Task: estimate the RPBE result for fluorine adatom on a clean copper (110) surface (coverage of 0.93 nm⁻²).
Answer: shortest bond from adsorbate F to surface Cu 1.99 Å